Simulation summary

AsTaO$_{2}$Se$_{2}$ (Cmmm), cell parameters taken from VTaO$_{2}$Se$_{2}$ by DFT (PBEsol) → mean nearest-neighbor separation 2.172 Å, mean As-site bond distance (CN = 2) 2.061 Å
ordered InP$_{0.5}$As$_{0.5}$ (Pmm2), +4.5% (001) biaxial strain, out-of-plane dimension fixed by DFT (PBEsol) → mean nearest-neighbor separation 2.660 Å, minimum distance from P to its nearest neighbors 2.639 Å, longest P bond length in the first coordination shell 2.642 Å
SrSnN$_{2}$ (P4/nmm), cell parameters taken from SrTiN$_{2}$ by DFT (PBE) → mean nearest-neighbor separation 2.075 Å, mean Sn-site bond distance (CN = 5) 2.090 Å
barium indium niobate (Amm2), cell parameters taken from Pb$_{2}$InNbO$_{6}$ by DFT (PBE) → mean nearest-neighbor separation 2.153 Å, mean Ba-site bond distance (CN = 3) 2.822 Å
Ga$_{2}$AlP$_{3}$ (P3m1), cell parameters taken from Ga$_{2}$AlAs$_{3}$ by DFT (PBE) → mean nearest-neighbor separation 2.484 Å, mean P-site bond distance (CN = 4) 2.487 Å
Na8IrPtO8 (P4/m), +3.6% uniaxial strain along [110], other dimensions held by DFT (PBEsol) → mean nearest-neighbor separation 2.098 Å, minimum distance from Pt to its nearest neighbors 1.966 Å, longest Pt bond length in the first coordination shell 1.970 Å
YAg3C (Pm-3m), on the lattice of ScAg3C by DFT (LDA) → mean nearest-neighbor separation 2.305 Å, mean Y-site bond distance (CN = 12) 3.010 Å
IrPtCoAl$_{3}$ (P4mm), under uniaxial strain of +1.6% in the [100] direction, other dimensions fixed by DFT (PBEsol) → mean nearest-neighbor separation 2.552 Å, minimum distance from Ir to its nearest neighbors 2.595 Å, longest Ir bond length in the first coordination shell 3.031 Å